DFT results

We ran r²SCAN+U on ScMo3O6 (Ia-3) and found that its ΔHf is -2.3 eV/atom. When MgSc2GaZrN5 (P3m1) is calculated with r2SCAN meta-GGA, the ΔHf is -1.6 eV/atom. We ran GGA-PBEsol on BaCoPd4 (P-6m2) and found that its ΔHf is -0.2 eV/atom. When Bi2Se3 (Fddd) is calculated with r²SCAN+D4, the ΔHf is -0.4 eV/atom. Measurements on Bi2Se3 (R-3m) find a formation enthalpy of -33.9 kcal/mol, or -0.294 eV/atom (298 K, free-energy function of solid estimated, Knudsen effusion). We ran r²SCANh on Sr2ScO3 (Immm) and found that its ΔHf is -3.0 eV/atom. We ran GGA-PBEsol on Li2NiPt6Ga3 (I4/mmm) and found that its ΔHf is -0.6 eV/atom. When Rh3PtAl4 (P4/mmm) is calculated with r2SCAN meta-GGA, the ΔHf is -1.1 eV/atom. When Y4MnN5 (C2/m) is calculated with r2SCAN meta-GGA, the ΔHf is -1.7 eV/atom. We ran r2SCAN meta-GGA on Al2Ge3N4 (P1) and found that its ΔHf is -0.7 eV/atom. We ran r2SCAN meta-GGA on CeVO4 (P2/c) and found that its ΔHf is -3.1 eV/atom. When GaHf3N5 (P21/m) is calculated with r2SCAN meta-GGA, the ΔHf is -1.6 eV/atom. When Bi2MnSnS6 (P21/c) is calculated with r²SCAN+rVV10, the ΔHf is -0.6 eV/atom. We ran r²SCAN+rVV10 on CuSeS3 (P1) and found that its ΔHf is -0.1 eV/atom. When CuGa2Si2N5 (Pbcn) is calculated with r2SCAN meta-GGA, the ΔHf is -0.7 eV/atom. We ran r2SCAN meta-GGA on ZrTi2N4 (Fd-3m) and found that its ΔHf is -1.6 eV/atom. We ran r2SCAN meta-GGA on CaThAu2Sn2 (P-4m2) and found that its ΔHf is -0.8 eV/atom. When Pr2CoNiC2 (I41/amd) is calculated with r2SCAN meta-GGA, the ΔHf is -0.3 eV/atom. When Ba4Mn2Hf2O11 (P42/mmc) is calculated with r2SCAN meta-GGA, the ΔHf is -3.1 eV/atom. When LaNbSn2 (Cmcm) is calculated with r2SCAN meta-GGA, the ΔHf is -0.5 eV/atom. When KMgP (P4/nmm) is calculated with r²SCAN+rVV10, the ΔHf is -0.8 eV/atom. When BaMgMoO5 (P-1) is calculated with r2SCAN meta-GGA, the ΔHf is -2.7 eV/atom. We ran r2SCAN meta-GGA on InTi3N3 (P4/nmm) and found that its ΔHf is -1.6 eV/atom. We ran r2SCAN meta-GGA on HfNbFe3Rh (P4mm) and found that its ΔHf is -0.2 eV/atom. We ran r2SCAN meta-GGA on SrRu2O4 (P42/mmc) and found that its ΔHf is -1.5 eV/atom.